DFT results

1. La3GaBr3 [Pm-3m]: r2SCAN+rVV10 La-site Vzz -17.6 ×10²¹ V/m², (Vxx − Vyy)/Vzz at the La site 0.00, magnitude of the La quadrupole coupling constant 87.6 MHz, highest La NQR frequency 18.8 MHz, Ga-site Vzz 0.00 ×10²¹ V/m², Br-site Vzz -5.84 ×10²¹ V/m²
2. tetragonal ScIrCuSi2 [I-4m2, no. 119]: r²SCAN Sc-site Vzz -0.06 ×10²¹ V/m², (Vxx − Vyy)/Vzz at the Sc site 0.00, magnitude of the Sc quadrupole coupling constant 0.337 MHz, highest Sc NQR frequency 0.072 MHz, Cu-site Vzz 3.36 ×10²¹ V/m², (Vxx − Vyy)/Vzz at the Cu site 0.00
3. hexagonal K6BaO4 [P63mc, no. 186]: r²SCAN Ba-site Vzz 0.71 ×10²¹ V/m², (Vxx − Vyy)/Vzz at the Ba site 0.00, magnitude of the Ba quadrupole coupling constant 4.03 MHz, highest Ba NQR frequency 2.01 MHz
4. trigonal AgMnTeO6 [P-31c, no. 163]: r²SCAN Te-site Vzz 5.20 ×10²¹ V/m², (Vxx − Vyy)/Vzz at the Te site 0.00, O-site Vzz -11.1 ×10²¹ V/m², (Vxx − Vyy)/Vzz at the O site 0.50, magnitude of the O quadrupole coupling constant 6.86 MHz, highest O NQR frequency 1.97 MHz
5. orthorhombic Ca11AlSb9 [Iba2, no. 45]: r2SCAN+rVV10 Al-site Vzz -1.08 ×10²¹ V/m², (Vxx − Vyy)/Vzz at the Al site 0.97, magnitude of the Al quadrupole coupling constant 3.84 MHz, highest Al NQR frequency 1.02 MHz
6. Sc4AgIn3 [P4/mmm]: r²SCAN Ag-site Vzz 5.91 ×10²¹ V/m², (Vxx − Vyy)/Vzz at the Ag site 0.00
7. Ti2Si [Pnma]: r²SCAN Si-site Vzz 3.05 ×10²¹ V/m², (Vxx − Vyy)/Vzz at the Si site 0.37
8. triclinic Cu2ZnSnSe3S [P1, no. 1]: r²SCAN S-site Vzz 9.90 ×10²¹ V/m², (Vxx − Vyy)/Vzz at the S site 0.32, magnitude of the S quadrupole coupling constant 16.6 MHz, highest S NQR frequency 8.45 MHz
9. orthorhombic Y2(SO4)3 (yttrium(III) sulfate) [Pbcn, no. 60]: r²SCAN Y-site Vzz 2.28 ×10²¹ V/m², (Vxx − Vyy)/Vzz at the Y site 0.35
10. MgAuZn4 [Cmcm]: r²SCAN Mg-site Vzz -1.06 ×10²¹ V/m², (Vxx − Vyy)/Vzz at the Mg site 0.98, magnitude of the Mg quadrupole coupling constant 5.08 MHz, highest Mg NQR frequency 1.35 MHz
11. SrCu4P3 [P4/mmm]: r²SCAN Sr-site Vzz 0.13 ×10²¹ V/m², (Vxx − Vyy)/Vzz at the Sr site 0.00, magnitude of the Sr quadrupole coupling constant 0.937 MHz, highest Sr NQR frequency 0.156 MHz, Cu-site Vzz 0.78 ×10²¹ V/m², (Vxx − Vyy)/Vzz at the Cu site 0.44
12. tetragonal HfPd6Ga [P4/mmm, no. 123]: r²SCAN Hf-site Vzz -0.35 ×10²¹ V/m², (Vxx − Vyy)/Vzz at the Hf site 0.00, magnitude of the Hf quadrupole coupling constant 28.3 MHz, highest Hf NQR frequency 6.07 MHz, Ga-site Vzz 0.17 ×10²¹ V/m², (Vxx − Vyy)/Vzz at the Ga site 0.00